First-principles data

Compound & Space group & Case & Method & Remark & Result \\
\hline
tetragonal Ag$_{2}$BeSiTe$_{4}$ & I$\bar{4}$, no. 82 & negative charge carriers (e⁻) & r²SCAN + spin-orbit coupling & - & Seebeck coefficient at 300 K and a carrier concentration of 1e+18 cm⁻³ -424 uV/K; Seebeck coefficient at 300 K and a carrier concentration of 1e+19 cm⁻³ -232 uV/K; Seebeck coefficient at 300 K and a carrier concentration of 1e+20 cm⁻³ -84 uV/K; Seebeck coefficient at 300 K and a carrier concentration of 1e+21 cm⁻³ -38 uV/K \\
orthorhombic BaSbF$_{5}$ & Pbcm, no. 57 & negative charge carriers (e⁻) & r²SCAN + spin-orbit coupling & - & Seebeck coefficient at 300 K and a carrier concentration of 1e+18 cm⁻³ -470 uV/K; Seebeck coefficient at 300 K and a carrier concentration of 1e+19 cm⁻³ -277 uV/K; Seebeck coefficient at 300 K and a carrier concentration of 1e+20 cm⁻³ -133 uV/K; Seebeck coefficient at 300 K and a carrier concentration of 1e+21 cm⁻³ -51 uV/K \\
rhombohedral CuScTe$_{2}$ & R3m, no. 160 & mobile holes (h⁺) & r²SCAN + spin-orbit coupling & The undoped crystal's own electrons and holes change the coefficient by 10 μV/K or more up to 10¹⁹ per cm³ at 300 K, up to 10²⁰ at 600 K and up to 10²⁰ at 900 K, and the second set's often at heavier doping and lower temperature too. Those values, of which some even have their sign reversed, hang on the overlap, and on giving electrons and holes the same relaxation time. r2SCAN can close a real gap. HSE06 gives these bands a gap of 0.40 eV & Seebeck coefficient at 300 K and a carrier concentration of 1e+18 cm⁻³ -14 uV/K; Seebeck coefficient at 300 K and a carrier concentration of 1e+19 cm⁻³ 21 uV/K; Seebeck coefficient at 300 K and a carrier concentration of 1e+20 cm⁻³ 62 uV/K \\
rhombohedral Lu$_{2}$CCl$_{2}$ & R$\bar{3}$m, no. 166 & mobile holes (h⁺) & HSE06 + spin-orbit coupling & - & Seebeck coefficient at 300 K and a carrier concentration of 1e+18 cm⁻³ 701 uV/K; Seebeck coefficient at 300 K and a carrier concentration of 1e+19 cm⁻³ 503 uV/K; Seebeck coefficient at 300 K and a carrier concentration of 1e+20 cm⁻³ 310 uV/K; Seebeck coefficient at 300 K and a carrier concentration of 1e+21 cm⁻³ 152 uV/K \\